Calculated properties

[DFT-r2SCAN] CaLaCo2Ge4 (Amm2), (001) surface, ending in Ge over Ca: workfunction = 4.49 eV
[r2SCAN+rVV10] hexagonal Ba5Sb3 (No. 193), (10-11) surface, outermost layer half a layer of Ba, subsurface Sb, Ba, BaSb, Ba, Sb, 2 Ba and Sb: workfunction = 2.58 eV
[DFT-HSE06] 3C-SiC (F-43m), Cl on C's site (remark: further charges may be stable): trap level E_t − E_v (+2/+3) = 1.39 eV, trap depth E_c − E_t (+2/+3) = 0.84 eV, trap level E_t − E_v (+1/+2) = 1.74 eV, trap depth E_c − E_t (+1/+2) = 0.49 eV, donor ionization energy (0/+1) = 0.04 eV
[DFT-r2SCAN] InGaZnO4 (P2/m), Si on Ga's site next to a vacancy of O, an ordered alloy: binding energy of the complex (positive = bound) for Si_Ga (q = +1) + v_O (q = +2) ⇌ (Si_Ga–v_O) (q = +3) = -0.24 eV, binding energy of the complex (positive = bound) for Si_Ga (q = +1) + v_O (q = 0) ⇌ (Si_Ga–v_O) (q = +1) = 0.34 eV
[r2SCAN with HSE06 band edges] NaBH4 (P42/nmc), interstitial Li (remark: further charges may be stable): ZPL energy for hole capture by the 0 charge state = 6.33 eV, lattice reorganization energy λ (h⁺ capture, initial q = 0) = 1.44 eV, average phonon energy for hole capture in charge state 0 = 51 meV, lower-bound estimate of the Huang–Rhys parameter S for hole trapping in charge state 0 = 28.1, classical NMP hole-capture barrier (initial charge state 0) = 4.16 eV, photoluminescence peak energy for radiative recombination of a valence-band hole with the defect in charge state 0 = 4.89 eV
[DFT-r2SCAN] cadmium(II) telluride (CdTe), H_i-v_Cd complex: binding energy of the complex (positive = bound) for v_Cd (q = 0) + H_i (q = +1) ⇌ (v_Cd–H_i) (q = +1) = 0.75 eV, binding energy of the complex (positive = bound) for v_Cd (q = -2) + H_i (q = +1) ⇌ (v_Cd–H_i) (q = -1) = 1.26 eV
[r2SCAN with HSE06 band edges] orthorhombic Ca2VO4Cl (No. 57), Va_Cl (remark: further charges may be stable): number of singly occupied orbitals in the +1 charge state = 0.00, number of singly occupied orbitals in the 0 charge state = 1
[DFT-r2SCAN] tetragonal ZnIn4Ga (No. 97), (110) surface, outermost layer half a layer of In, subsurface In: surface energy σ = 0.45 J/m^2
[DFT-HSE06] ZrO2, Pt migration by the interstitial mechanism, monoclinic, charge +2 (remark: this method missed its lab check): [1 0 1] migration barrier = 3.76 eV
[DFT-r2SCAN] NdNiAl (P-62m), (11-20) surface, ending in 2 Al over 3 Ni and, on the other side, ending in Al over 2 Nd: avg. surface energy γ_s = 1.28 J/m^2, average tensile surface stress (τ_11 + τ_22)/2 = 1.0 N/m
[r2SCAN with HSE06 band edges] tetragonal CuHg2AlS4 (No. 82), Hg_Cu, at the defect's most favorable μ limit (remark: further charges may be stable): E_form at the VBM (q = +1) = -0.61 eV, E_form at the VBM (q = 0) = 0.71 eV
[DFT-HSE06] rhombohedral MgIn2N2 (No. 166), (10-14) surface, outermost layer In, subsurface N, from the bulk band edges: ionization potential (IP) = 4.25 eV